DFT results

- NaGeO5As (C2/c): r²SCAN (remark: without LO-TO splitting) maximum zone-center phonon frequency (no LO-TO splitting) 926 cm^-1
- YLu7O12 (I2_12_12_1): HSE clamped-ion dielectric permittivity ε(∞) 3.62, refractive index n 1.90, Δn 0.002, below-bandgap Fresnel reflectance 0.097, clamped-ion polarisability 31.2 Å³ per formula unit
- BiMgSr2P (Cmc2_1): r²SCAN (remark: signs depend on the cell's orientation) second harmonic generation (SHG) coefficient d32 -16.9 pm/V, second harmonic generation (SHG) coefficient d31 13.5 pm/V, second harmonic generation (SHG) coefficient d33 0.11 pm/V
- WY3B7 (Cmcm), electron carriers: HSE06+SOC Seebeck coefficient at 900 K and a carrier concentration of 1e+18 cm⁻³ -11 uV/K, Seebeck coefficient at 900 K and a carrier concentration of 1e+19 cm⁻³ -12 uV/K, Seebeck coefficient at 900 K and a carrier concentration of 1e+20 cm⁻³ -17 uV/K, Seebeck coefficient at 900 K and a carrier concentration of 1e+21 cm⁻³ -47 uV/K
- orthorhombic PMW: r²SCAN phonon contribution to the Helmholtz free energy (T = 50 K) 56 meV per atom, phonon contribution to the Helmholtz free energy (T = 100 K) 53 meV per atom, phonon contribution to the Helmholtz free energy (T = 200 K) 38 meV per atom, phonon contribution to the Helmholtz free energy (T = 298 K) 16 meV per atom, phonon contribution to the Helmholtz free energy (T = 600 K) -91 meV per atom, phonon contribution to the Helmholtz free energy (T = 1000 K) -290 meV per atom
- beta-anhydrous magnesium sulfate: r²SCAN Mg-projected mean phonon frequency 302 cm^-1, S-projected mean phonon frequency 700 cm^-1, O-projected mean phonon frequency 532 cm^-1
- cubic CdO2 (Pa-3), holes: HSE06+SOC Seebeck coefficient at 900 K and a carrier concentration of 1e+18 cm⁻³ 799 uV/K, Seebeck coefficient at 900 K and a carrier concentration of 1e+19 cm⁻³ 601 uV/K, Seebeck coefficient at 900 K and a carrier concentration of 1e+20 cm⁻³ 404 uV/K, Seebeck coefficient at 900 K and a carrier concentration of 1e+21 cm⁻³ 221 uV/K
- KGdP2O7·2H2O (P2_1/c): r²SCAN average on-site IFC (K) 35 N/m, average on-site IFC (Gd) 243 N/m, average on-site IFC (H) 272 N/m, average on-site IFC (P) 1027 N/m, average on-site IFC (O) 399 N/m
- pyrochlore lutetium stannate: r²SCAN average linear CTE at 1000 K 10.8 10⁻⁶/K, average linear CTE at 1300 K 10.9 10⁻⁶/K
- thulium(III) formate (Tm(HCO2)3) (R3m): r²SCAN refractive index n⊥ for polarisation normal to c 1.730, n (E ∥ c) 1.717
- TeSe2 (P2_1): r2SCAN+rVV10 and r2SCAN vibrational frequency with the highest IR intensity 99 cm^-1, absolute infrared intensity of the most intense band 141 km/mol, combined IR intensity of all vibrational modes 351 km/mol, wavenumber of the highest-lying longitudinal polar phonon 227 cm^-1
- SrBi2O6 (P63/mcm), at 300 K: r²SCAN size of cubic forces relative to harmonic forces in per cent for classical thermal motion 15, percentage contribution of four-phonon processes to the scattering of heat-carrying phonons 7, percentage of lattice thermal conductivity from wave-like tunnelling 3
- TmSeO3Cl (Pnma): r²SCAN (remark: without LO-TO splitting) maximum zone-center phonon frequency (no LO-TO splitting) 881 cm^-1
- BeCdTe2 (Cm): r2SCAN+rVV10 and r2SCAN (remark: signs depend on the cell's orientation) e11 0.06 C/m², e12 0.01 C/m², e13 -0.01 C/m², e15 0.01 C/m², e24 0.02 C/m², e26 0.02 C/m²
- YSc3S6 (P21/m): r²SCAN formation energy relative to the convex hull 30 meV per atom, cohesive energy Ec 5.62 eV/atom, ρ_calc 3.39 g/cm^3
- HfP2S6 (R3), 300 K: r2SCAN+rVV10 a-axis phonon thermal conductivity κph 7.5 W/mK, lattice thermal conductivity along the b axis 7.5 W/mK, κL,c 1.5 W/mK
- chalcopyrite copper indium selenide (I-42d): r²SCAN Cu-projected mean phonon frequency 113 cm^-1, In-projected mean phonon frequency 121 cm^-1, Se-projected mean phonon frequency 154 cm^-1
- dimagnesium nickel tetrahydride (Mg2NiH4) (C2/c), 300 K: r²SCAN κL along a in a single 100 nm grain 2.1 W/mK, intragranular κ_lat along the b axis (grain size 100 nm) 2.6 W/mK, c-axis lattice thermal conductivity of a single 100 nm grain 3.2 W/mK
- Y2CS (R-3m): r²SCAN u_rms of Y along c at 298 K 0.064 Å, rms displacement of Y perpendicular to c at 298 K 0.067 Å, u_rms of C along c at 298 K 0.077 Å, rms displacement of C perpendicular to c at 298 K 0.078 Å, u_rms of S along c at 298 K 0.069 Å, rms displacement of S perpendicular to c at 298 K 0.073 Å
- ReTeS (F-43m): HSE06+SOC undoped Seebeck coefficient α at 300 K (scattering rate ∝ DOS) 422 uV/K, undoped Seebeck coefficient α at 600 K (scattering rate ∝ DOS) 337 uV/K, undoped Seebeck coefficient α at 900 K (scattering rate ∝ DOS) 274 uV/K
- strontium dinitrate (Sr(NO3)2) (Fdd2): HSE clamped-ion dielectric permittivity ε(∞) 2.40, refractive index n 1.55, Δn 0.134, below-bandgap Fresnel reflectance 0.047, clamped-ion polarisability 9.18 Å³ per formula unit [observed: Sr(NO3)2 (Pa-3): electronic permittivity 2.46; Sr(NO3)2 (cubic, Pa-3): refractive index 1.567 (at 589 nm)]
- ytterbium hexaboride (YbB6) (Pm-3m), p-type conduction: r2SCAN+SOC (remark: The undoped crystal's own electrons and holes change the coefficient by 10 μV/K or more up to 10²¹ per cm³ at 300 K, up to 10²¹ at 600 K and up to 10²¹ at 900 K, and the second set's often at heavier doping and lower temperature too. Those values, of which some even have their sign reversed, hang on the gap, and on giving electrons and holes the same relaxation time. r2SCAN usually makes a gap too narrow; The holes are so heavy that they may hop rather than move in bands, which the calculation assumes) Seebeck coefficient at 600 K and a carrier concentration of 1e+18 cm⁻³ -101 uV/K, Seebeck coefficient at 600 K and a carrier concentration of 1e+19 cm⁻³ -101 uV/K, Seebeck coefficient at 600 K and a carrier concentration of 1e+20 cm⁻³ -102 uV/K, Seebeck coefficient at 600 K and a carrier concentration of 1e+21 cm⁻³ -111 uV/K
- β′-As2Te3 (P21/m), holes: r2SCAN+SOC (remark: The undoped crystal's own electrons and holes change the coefficient by 10 μV/K or more up to 10¹⁹ per cm³ at 600 K and up to 10²⁰ at 900 K, and the second set's often at heavier doping and lower temperature too. Those values, of which some even have their sign reversed, hang on the gap, and on giving electrons and holes the same relaxation time. r2SCAN usually makes a gap too narrow. In the DFT code and without spin-orbit coupling, HSE06 gives these bands a gap of 0.62 eV) Seebeck coefficient at 900 K and a carrier concentration of 1e+18 cm⁻³ -5 uV/K, Seebeck coefficient at 900 K and a carrier concentration of 1e+19 cm⁻³ 64 uV/K, Seebeck coefficient at 900 K and a carrier concentration of 1e+20 cm⁻³ 234 uV/K, Seebeck coefficient at 900 K and a carrier concentration of 1e+21 cm⁻³ 113 uV/K
- V2SrO5 (Pmmn), 600 K: r2SCAN+U lattice heat conductivity 3.8 W/mK, isotopically pure κph 3.8 W/mK, lattice thermal conductivity at a crystallite size of 100 nm 3.1 W/mK, phonon thermal diffusivity Dph 1.3 mm²/s, isochoric heat capacity per unit volume 2.84 MJ/(m³ K), anharmonic phonon linewidth as a percentage of phonon frequency (weighted by heat capacity) 3.3
- PbCuP2O7 (P21/c), at 600 K: r²SCAN median velocity of phonons carrying heat along the best-conducting direction 1.3 km/s, median phonon lifetime (heat-carrying modes, κ_max direction) 1.9 ps
- Sr3Fe2Se6O18 (R-3c), 600 K: r2SCAN+U size of cubic forces relative to harmonic forces in per cent for classical thermal motion 22, percentage contribution of four-phonon processes to the scattering of heat-carrying phonons 11, percentage of lattice thermal conductivity from wave-like tunnelling 34
- AlFeCoO4 (P4_122), 300 K: r2SCAN+U median mean free path Λ of thermal energy carriers 170 nm, median phonon group velocity (heat-carrying modes) 4.3 km/s, median relaxation time of heat-carrying phonons 27 ps
- GaAl3As4 (P-43m): r2SCAN+SOC number density of carriers of each sign without doping at 900 K 5.2e+15 cm⁻³
- HfCu2Te3 (C2/m), electron carriers: r2SCAN+SOC (remark: The undoped crystal's own electrons and holes change the coefficient by 10 μV/K or more up to 10¹⁹ per cm³ at 300 K, up to 10²⁰ at 600 K and up to 10²⁰ at 900 K, and the second set's often at heavier doping and lower temperature too. Those values, of which some even have their sign reversed, hang on the gap, and on giving electrons and holes the same relaxation time. r2SCAN usually makes a gap too narrow. HSE06 gives these bands a gap of 0.41 eV) Seebeck coefficient at 600 K and a carrier concentration of 1e+18 cm⁻³ 6 uV/K, Seebeck coefficient at 600 K and a carrier concentration of 1e+19 cm⁻³ -58 uV/K, Seebeck coefficient at 600 K and a carrier concentration of 1e+20 cm⁻³ -186 uV/K, Seebeck coefficient at 600 K and a carrier concentration of 1e+21 cm⁻³ -44 uV/K
- Zn4B6O12S (I-43m): r²SCAN average on-site IFC (Zn) 189 N/m, average on-site IFC (B) 486 N/m, average on-site IFC (O) 402 N/m, average on-site IFC (S) 192 N/m
- RbSbO2 (C2/c), electron carriers: r2SCAN+SOC Seebeck coefficient at 300 K and a carrier concentration of 1e+18 cm⁻³ -499 uV/K, Seebeck coefficient at 300 K and a carrier concentration of 1e+19 cm⁻³ -302 uV/K, Seebeck coefficient at 300 K and a carrier concentration of 1e+20 cm⁻³ -124 uV/K, Seebeck coefficient at 300 K and a carrier concentration of 1e+21 cm⁻³ -30 uV/K
- Bi2GeO5 (Cm): r²SCAN Frohlich constant for electrons 2.14, electron polaron binding energy 109 meV, m*_pol (electron) 0.83 m₀, Fröhlich α (holes) 4.95, h⁺ polaron binding energy 261 meV, averaged LO-phonon energy ELO 49 meV